DFT results

Within DFT (PBE), Sn3S2 [P21/m] is found to have a mean distance from the S site to its 5 nearest neighbours of 2.861 Å.